Simulation summary

According to PET-MAD-S 1.6 (machine-learned potential), the Ta-Ti-W compound TaTiW<sub>2</sub> (Pmmm, No. 47) has an isotropic shear modulus μ (Hill approximation) of 56.83 GPa, an isotropic Young's modulus in the Voigt–Reuss–Hill (VRH) scheme of 154.7 GPa, a ν<sub>VRH</sub> of 0.361, a polycrystalline P-wave velocity of 4.172 km/s, a S-wave velocity of the polycrystalline material of 1.944 km/s and a θ<sub>D</sub> from elastic constants of 256.2 K.